Calculated properties

r2SCAN+rVV10 predicts that Pa₂I₈Cl (space group C2/m) has a ΔH_f of -1.13 eV/atom.
r²SCAN predicts that NaTlW₂O₈ (sodium thallium tungsten oxide) (space group P2/c) has a ΔH_f of -2.03 eV/atom.